DFT results

Formula	Symmetry	System	Functional	Result
quaternary Heusler TiFeCoAl	-	temperature: 300, carriers: electrons, doping: 19	AMSET, without screening, in r2SCAN with spin-orbit coupling	n-type carrier mobility at 300 K computed with AMSET 184 cm²/(V s); Seebeck coefficient calculated with AMSET at 300 K and an electron concentration of 10¹⁹ cm⁻³ -469 μV K⁻¹; AMSET power factor at 300 K and optimal electron doping 144.2 μW/(cm K²)
ordered Ga1.5Al0.5O3	#146	temperature: 300, carriers: electrons, doping: 19	AMSET in r2SCAN with spin-orbit coupling	n-type carrier mobility at 300 K computed with AMSET 290 cm²/(V s); Seebeck coefficient calculated with AMSET at 300 K and an electron concentration of 10¹⁹ cm⁻³ -121 μV K⁻¹; AMSET power factor at 300 K and optimal electron doping 4.2 μW/(cm K²)
LiNbO3-type zinc metagermanate	-	temperature: 300, bands: hse06, carriers: electrons, doping: 19	AMSET (r2SCAN's bands fitted to HSE06's, with spin-orbit coupling)	n-type carrier mobility at 300 K computed with AMSET 232 cm²/(V s); electron drift mobility along the second-best axis at T = 300 K from AMSET 231 cm²/(V s); polar optical phonon (POP) fraction of intrinsic electron scattering at 300 K 90 %; polar optical phonon scattering rate of electrons in the pure crystal at 300 K 24.6 per ps; AMSET-calculated mobility at 300 K for an electron concentration of 10¹⁹ cm⁻³ 179 cm²/(V s); electrical conductivity σ calculated with AMSET for 10¹⁹ cm⁻³ electron doping at 300 K 287 S/cm
RbCu2VTe4	#40	temperature: 300, bands: hse06, carriers: electrons, doping: 19	AMSET without the carriers' screening of phonons (r2SCAN's bands fitted to HSE06's, with spin-orbit coupling)	n-type carrier mobility at 300 K computed with AMSET 5 cm²/(V s); electron drift mobility along the second-best axis at T = 300 K from AMSET 5 cm²/(V s); polar optical phonon (POP) fraction of intrinsic electron scattering at 300 K 98 %; polar optical phonon scattering rate of electrons in the pure crystal at 300 K 168.0 per ps; AMSET-calculated mobility at 300 K for an electron concentration of 10¹⁹ cm⁻³ 4 cm²/(V s); electrical conductivity σ calculated with AMSET for 10¹⁹ cm⁻³ electron doping at 300 K 7 S/cm
Ba2ZnTeO6	#225	temperature: 300, bands: hse06, carriers: electrons, doping: 19	AMSET (r2SCAN's bands fitted to HSE06's, with spin-orbit coupling)	n-type carrier mobility at 300 K computed with AMSET 110 cm²/(V s); electron drift mobility along the second-best axis at T = 300 K from AMSET 110 cm²/(V s); polar optical phonon (POP) fraction of intrinsic electron scattering at 300 K 99 %; polar optical phonon scattering rate of electrons in the pure crystal at 300 K 60.4 per ps; AMSET-calculated mobility at 300 K for an electron concentration of 10¹⁹ cm⁻³ 143 cm²/(V s); electrical conductivity σ calculated with AMSET for 10¹⁹ cm⁻³ electron doping at 300 K 229 S/cm